DFT results

HSE06 run on NbAlO₄ in I4₁md, point defect Ge(Al), sublattice concentration 1/6 finished: calculated widest DOS gap near the Fermi level EF = 2.377 eV, calculated electronic gap between occupied and empty levels = 0.994 eV, net magnetic moment of the simulation cell (spin only) = 1 μB, maximum spin magnetic moment on a single atom = 0.508 μB